Task: estimate the HSE result for BaFeSi4O10 (space group P4/ncc).
Answer: effective isotropic shear modulus μ 29.8 GPa, orientation-averaged Young's modulus 80.3 GPa, ν_iso 0.347, stiffness matrix element C11 175 GPa, stiffness matrix element C12 86.6 GPa and stiffness matrix element C13 56.1 GPa

Task: estimate the vdW-DF2 result for monticellite (CaMgSiO4) (space group Pnma).
Answer: effective isotropic shear modulus μ 54.6 GPa, orientation-averaged Young's modulus 138 GPa, ν_iso 0.267, stiffness matrix element C11 142 GPa, stiffness matrix element C12 69.9 GPa and stiffness matrix element C13 53.8 GPa
In the lab, it shows a shear modulus of 55.2 GPa (monticellite (olivine), single crystal, 298 K, isotropic average).

Task: estimate the revPBE result for gamma-CuI.
Answer: effective isotropic shear modulus μ 14.4 GPa, orientation-averaged Young's modulus 37.7 GPa, ν_iso 0.309, stiffness matrix element C11 44.2 GPa, stiffness matrix element C12 27.3 GPa and stiffness matrix element C13 27.3 GPa
When it is measured, the C11 is 45.1 GPa (sphalerite) and the C12 is 30.7 GPa (sphalerite).

Task: estimate the r²SCANh result for zircon-type CeVO4.
Answer: effective isotropic shear modulus μ 39.3 GPa, orientation-averaged Young's modulus 106 GPa, ν_iso 0.353, stiffness matrix element C11 211 GPa, stiffness matrix element C12 37.9 GPa and stiffness matrix element C13 78.7 GPa